Formula & Symmetry & Theory & Result \\
\hline
CsIrTaO$_{6}$ & Imma & DFT (r2SCAN) & Ir-site μ$_{spin}$ magnitude (incl. SOC) 0.92 μ_B \\
K$_{3}$Sm$_{2}$HoO$_{6}$ & C2/m & DFT (r2SCAN) & E$_{form}$ -3.0 eV per atom \\
DyMnGa & P$\bar{6}$2m & DFT (r2SCAN) & single-crystal elastic constant C11 132 GPa; single-crystal elastic constant C12 37.2 GPa; single-crystal elastic constant C13 52.9 GPa; single-crystal elastic constant C33 127 GPa; single-crystal elastic constant C44 72.9 GPa \\
RuRh$_{5}$Pd$_{2}$ & I4/mmm & DFT (r2SCAN) & modulus of elasticity in shear 130 GPa; Young's modulus 333 GPa; Poisson ratio 0.28; theoretical density 12.3 g/cm^3; incompressibility K 255 GPa; elastic anisotropy (universal index) 0.28 \\
Ba$_{5}$Ag$_{2}$ & C2/c & DFT (r2SCAN) & Ba 5p orbital occupancy per atom 6.0; E$_{F}$-referenced center of mass of the occupied Ba 5p partial DOS -14.66 eV; Ag 4d orbital occupancy per atom 9.9; E$_{F}$-referenced center of mass of the occupied Ag 4d partial DOS -4.93 eV \\
Ag5PtCl12 & P-1 & r2SCAN+rVV10 & effective mass of holes in the [110] direction 0.91 mₑ; hole effective mass at 6° from [1$\bar{1}$0] 15 mₑ; m$_{h}$* (6° from c*) 36 mₑ \\
ScZrSb$_{2}$ & R$\bar{3}$m & r2SCAN+rVV10 & ħω_p 4.19 eV; rms electron group velocity at E$_{F}$ 5.51 ×10⁵ m/s; interconnect figure of merit ρλ 16.3 ×10⁻¹⁶ Ω m²; ħω_p,min 3.79 eV; largest intraband plasma frequency 4.38 eV; ρλ product along the best axis 15.1 ×10⁻¹⁶ Ω m² \\
Tl3WBr8 & Cmc21 & r2SCAN+U+rVV10 & E$_{form}$ -0.7 eV per atom \\